First-principles data

Crystal & Space group & Case & Theory & Surface energy [J/m²] \\
\hline
tetragonal B$_2$NP(100) surface & P$\bar{4}$m2 & 4.3 Å thick & PBEsol & 1.87 \\